NbHfS2Te2 (space group P2/m, No. 10), atomically thin sheet, 1 layer by DFT (LDA) -> work function φ 4.9 eV
HgFeC4N4S4 (space group I-4) by HISS (remark: doubtful: the cell isn't fully relaxed) -> maximum spin magnetic moment on a single atom 3.501 μ_B
Mg5In6Ga (space group Immm) by DFT-PBEsol -> cell volume per atom 22 Å3/atom
GaAl3B2As6 (space group P3m1), Sn substituting for As (site 6 of 6), 1 in 18 by PET-OMAD-S+D3(BJ) (machine-learned potential) -> substitution energy 1.7 eV